Simulation summary

We ran a collision-limit estimate on CCSD(T)//PBE0-D3(BJ) on the gas-phase reaction ZrF4(OMe2) → ZrF4 + Me2O (remark: not checked against measurements) and found that its upper limit of log10 k∞ (k∞ in s⁻¹) at 200 °C is 7.6, its upper limit of log10 k∞ (k∞ in s⁻¹) at 300 °C is 9.3 and its upper limit of log10 k∞ (k∞ in s⁻¹) at 400 °C is 10.4.